Simulation summary

Crystal; Case; Theory; Remark; ²H quadrupole coupling constant C_Q [MHz]; η (EFG)
InGaZnO₄ in a low-density amorphous state at 5.24 g/cm³; "H atom (of a hydroxyl; nearest O at 0.966 and 2.44 Å; its O has Ga at 1.89 Å (which has 4 O), Zn at 1.97 Å (4 O)) at an O vacancy holding two H (charge +2; as one H on metal and a hydroxyl; the missing O was bonded to 2 Ga and 1 Zn; nearest metals Ga at 1.7 Å, Ga at 1.9 Å, In at 4.0 Å, Ga at 4.0 Å and Zn at 4.2 Å)"; r2SCAN; "such values missed their lab check, which had only other elements; a learned potential made the glass"; 0.295; 0.08